Simulation summary

Formula	Theory	Remark	0 K thermochemical threshold energy [eV]
gas-phase negative ion formation via e⁻ + CH2Cl2 → CHCl2 + H⁻	PBE0-D3(BJ)//ωB97X-D3(BJ)	not checked against measurements	3.28